DFT results

HF-modified Si(100) (5.1 HF nm⁻² added to the bare p(2×2) buckled-dimer surface), recoil ejection of SiF2 from the surface, kick along the outward normal to the group SiF2 as a whole, which has 2 Si-Si bonds to the surface and whose Si lies 1.37 Å below the highest atom, 1.18 nm² cell at 0 K by r2SCAN meta-GGA (remark: on a coarse k-mesh that may miss the band edges) -> calculated slab band gap before the recoil 1.72 eV